Computed values

Within DFT-r2SCAN, vacancy-ordered double perovskite dipotassium hexabromoplatinate (at a pressure of 2 GPa) is found to have an electron effective mass m* of 0.39 m_e.

Within DFT-PBE, YScIn$_2$N$_4$ (space group P2/m, No. 10) (remark: doubtful) is found to have a harmonic average of the effective mass of holes over crystal directions of 0.608 m_e.